Calculated properties

amorphous InGaZnO4 (cooled at 3 K/ps), In atom (neighbours O at 2.16, 2.16, 2.17, 2.22, 2.22 and 2.24 Å; nearest metal Ga at 3.05 Å; 5.52 Å from the defect) at an O vacancy holding one H (charge 0; as H on metal; the missing O was bonded to 2 In, 1 Ga and 1 Zn; nearest metals In at 1.6 Å, Ga at 2.3 Å, Zn at 2.3 Å, In at 2.4 Å and Ga at 3.4 Å) by r²SCAN (remark: a learned potential made the glass; it may ionize in a larger cell; this form is never the stable one in HSE06) => s-like net spin within the atom's PAW radius 0.003 electrons, on-site p spin magnetisation within the PAW radius 0.000 electrons, d contribution to the atomic spin moment inside the PAW sphere 0.000 electrons